Computed values

## N dangling bond (backed by two Si) with O in place of the N near the interface of Si₃N₄ on the polar faces of Al₀.₂₅Ga₀.₇₅N, 1.8 Å from the N-face Al₀.₂₅Ga₀.₇₅N (0001̄) interface (interface 2) into the amorphous Si₃N₄
HISS results
remark: one site in one model; shallow levels aren't counted; the defect moves or rebonds away from this site
stable charge state q at EF = EV (Al₀.₂₅Ga₀.₇₅N): 0.00 e
favored charge state under n-type-limit conditions, EF = EC of Al₀.₂₅Ga₀.₇₅N: -2 e

## N_O near the SiO₂/Al₀.₂₅Ga₀.₇₅N polar-face interfaces, 2.5 Å deep in a-SiO₂ on N-face Al₀.₂₅Ga₀.₇₅N (0001̄), interface 2, 2 Si neighbours
HSE results
remark: one site in one model; shallow levels aren't counted; includes a wider rearrangement of the stack; a more oxidized form may be more stable
stable charge state q at EF = EV (Al₀.₂₅Ga₀.₇₅N): 3 e
favored charge state under n-type-limit conditions, EF = EC of Al₀.₂₅Ga₀.₇₅N: -1 e